[r2SCAN+U] alpha-MnMoO4-type chromium vanadate: net spin moment = 0.0 μB per atom
[r²SCAN] Gd2Ru2In (space group Immm): G = 33 GPa, E = 91 GPa
[r²SCAN] TiPd4In3 (space group I4/mmm): mass per unit volume = 10.02 g/cc, decomposition energy (negative if stable) = -5 meV/atom, cohesive energy of the solid = 4.14 eV per atom, electronic density of states at the Fermi level N(EF) = 0.34 per eV per atom
[PBEsol] Co2NiGe2(0 1 0) surface (space group Pmma), spin-paired calculation: surface energy σ = 2.0 J m⁻²